Calculated properties

Within PET-OMat-S (machine-learned potential), As1 Ga6 P2 Sb3 [P3m1] is found to have a polycrystalline shear modulus in the Voigt-Reuss-Hill approximation of 32.18 GPa, a Hill-averaged Young's modulus of 80.46 GPa, a second-order elastic constant C11 of 99.11 GPa, a second-order elastic constant C12 of 31.98 GPa, a second-order elastic constant C13 of 27.03 GPa and a second-order elastic constant C33 of 112.7 GPa.
Within MACE-MPA-0 (machine-learned potential), the platinum germanide PtGe2 [Fm-3m] is found to have a polycrystalline shear modulus in the Voigt-Reuss-Hill approximation of 29.26 GPa, a Hill-averaged Young's modulus of 81.14 GPa, a second-order elastic constant C11 of 158.6 GPa, a second-order elastic constant C12 of 99.74 GPa, a second-order elastic constant C44 of 29.14 GPa and a ν (Hill average) of 0.387.
Within r²SCAN, the manganese ruthenium phosphide MnRuP4 [P2/m] (remark: doubtful) is found to have a polycrystalline shear modulus in the Voigt-Reuss-Hill approximation of 114.7 GPa, a Hill-averaged Young's modulus of 269.8 GPa, a ν (Hill average) of 0.176, a longitudinal acoustic velocity (polycrystalline average) of 7.382 km/s, a vt (polycrystal) of 4.627 km/s and a θD from elastic constants of 622.7 K.
Within GGA-PBEsol, the sodium strontium lead bromide Na2SrPbBr6 [R3] is found to have a polycrystalline shear modulus in the Voigt-Reuss-Hill approximation of 6.34 GPa, a Hill-averaged Young's modulus of 17.14 GPa, a second-order elastic constant C11 of 27.49 GPa, a second-order elastic constant C12 of 16.31 GPa and a second-order elastic constant C13 of 15.59 GPa.
Within MACE-MPA-0+D3(BJ) (machine-learned potential), CsZnCdBO3Cl2 [R3] is found to have a polycrystalline shear modulus in the Voigt-Reuss-Hill approximation of 11.55 GPa, a Hill-averaged Young's modulus of 30.96 GPa, a maximum zone-centre phonon frequency ω_max of the modelled cell of 1199 1/cm, a ν (Hill average) of 0.340, a longitudinal acoustic velocity (polycrystalline average) of 3.797 km/s and a vt (polycrystal) of 1.869 km/s.
the Mg-Zr-Cu compound Mg2Zr3Cu [P4/mmm] was studied in MACE-MPA-0 (machine-learned potential) (remark: doubtful: the cell is unstable against strain in DFT), where its polycrystalline shear modulus in the Voigt-Reuss-Hill approximation equals 27.88 GPa, its Hill-averaged Young's modulus equals 73.37 GPa, its second-order elastic constant C11 equals 105.7 GPa, its second-order elastic constant C12 equals 51.11 GPa, its second-order elastic constant C13 equals 59.31 GPa and its second-order elastic constant C33 equals 65.83 GPa.
Within r²SCAN, Mg2Cd3Se5 [I-4m2] is found to have a polycrystalline shear modulus in the Voigt-Reuss-Hill approximation of 16.21 GPa, a Hill-averaged Young's modulus of 44.00 GPa, a second-order elastic constant C11 of 78.66 GPa, a second-order elastic constant C12 of 30.96 GPa and a second-order elastic constant C13 of 45.07 GPa.
Within PET-OMAD-S (machine-learned potential), Rb3 Sb1 Se4 [I-43m] is found to have a polycrystalline shear modulus in the Voigt-Reuss-Hill approximation of 3.24 GPa, a Hill-averaged Young's modulus of 8.94 GPa, a second-order elastic constant C11 of 28.65 GPa, a second-order elastic constant C12 of 4.51 GPa, a second-order elastic constant C44 of 0.75 GPa and a ν (Hill average) of 0.381.
the cesium aluminum sulfide CsAlS2 [C2/c] was studied in MACE-MPA-0 (machine-learned potential), where its polycrystalline shear modulus in the Voigt-Reuss-Hill approximation equals 5.66 GPa, its Hill-averaged Young's modulus equals 14.90 GPa, its ν (Hill average) equals 0.316, its longitudinal acoustic velocity (polycrystalline average) equals 2.705 km/s, its vt (polycrystal) equals 1.403 km/s and its θD from elastic constants equals 146.7 K.
Within PET-MAD-S 1.6 (machine-learned potential), the mercury zinc selenide Hg3Zn2Se5 [R3m] is found to have a polycrystalline shear modulus in the Voigt-Reuss-Hill approximation of 17.95 GPa, a Hill-averaged Young's modulus of 48.17 GPa, a second-order elastic constant C11 of 75.05 GPa, a second-order elastic constant C12 of 36.41 GPa, a second-order elastic constant C13 of 34.73 GPa and a second-order elastic constant C33 of 97.57 GPa.
Within PET-OMat-S+D3(BJ) (machine-learned potential), Al4 B1 Sb5 [Cm] is found to have a polycrystalline shear modulus in the Voigt-Reuss-Hill approximation of 31.49 GPa, a Hill-averaged Young's modulus of 80.40 GPa, a ν (Hill average) of 0.277, a Vickers hardness (empirical model) of 4.754 GPa, a longitudinal acoustic velocity (polycrystalline average) of 4.743 km/s and a vt (polycrystal) of 2.635 km/s.
Within HISS, Br4 Cl1 I1 La2 [Amm2] is found to have a polycrystalline shear modulus in the Voigt-Reuss-Hill approximation of 6.40 GPa, a Hill-averaged Young's modulus of 15.93 GPa, a maximum zone-centre phonon frequency ω_max of the modelled cell of 224.1 1/cm, an E_mix (ref. LaBr2I and LaBr2Cl, both Cmcm) of 4.581 meV per atom, a ν (Hill average) of 0.244 and a longitudinal acoustic velocity (polycrystalline average) of 2.062 km/s.
the lanthanum palladium zinc silicide LaPdZnSi2 [I-4m2] was studied in PET-OMAD-S (machine-learned potential), where its polycrystalline shear modulus in the Voigt-Reuss-Hill approximation equals 56.48 GPa, its Hill-averaged Young's modulus equals 144.2 GPa, its second-order elastic constant C11 equals 171.1 GPa, its second-order elastic constant C12 equals 61.66 GPa, its second-order elastic constant C13 equals 80.03 GPa and its second-order elastic constant C33 equals 184.3 GPa.
As1 Bi2 Ge2 Mg2 P1 [C2] was studied in MACE-MPA-0+D3(BJ) (machine-learned potential) (remark: doubtful: it relaxed to a cell whose proportions differ from the given one's by over 8%), where its polycrystalline shear modulus in the Voigt-Reuss-Hill approximation equals 6.91 GPa, its Hill-averaged Young's modulus equals 19.67 GPa, its maximum zone-centre phonon frequency ω_max of the modelled cell equals 366.4 1/cm, its ν (Hill average) equals 0.423, its longitudinal acoustic velocity (polycrystalline average) equals 3.075 km/s and its vt (polycrystal) equals 1.123 km/s.
Cl6 Pt1 Se2 [P-1] was studied in PET-OMat-S+D3(BJ) (machine-learned potential), where its polycrystalline shear modulus in the Voigt-Reuss-Hill approximation equals 5.31 GPa, its Hill-averaged Young's modulus equals 13.65 GPa and its ν (Hill average) equals 0.284.
Within GGA-PBEsol, Pb2CdSTe2 [P-3m1] is found to have a polycrystalline shear modulus in the Voigt-Reuss-Hill approximation of 21.28 GPa, a Hill-averaged Young's modulus of 56.36 GPa, a second-order elastic constant C11 of 83.12 GPa, a second-order elastic constant C12 of 38.82 GPa and a second-order elastic constant C13 of 41.84 GPa.